Simulation summary

Within PBEsol, YScIn2N4 [R3m, #160] (ε_biax = +3% in the (0001) plane, all other strains zero) (remark: doubtful: two programs disagree under PBEsol) is found to have an E_strain of 29.64 meV atom⁻¹.